First-principles data

Ru(CO)₅* dissociation into Ru(CO)₄* and CO* on O-precovered Ru(0001) (5.0 O/nm²), 1.59 nm² cell
functional: harmonic transition-state theory on optB88-vdW//rev-vdW-DF2
remark: the same calculation in rev-vdW-DF2 missed its lab check on clean surfaces' barriers; may be too fast, as any rise to the separated fragments isn't counted
log10 of the reactive sticking coefficient at 300 °C, neglecting site blocking by the layer: 0.0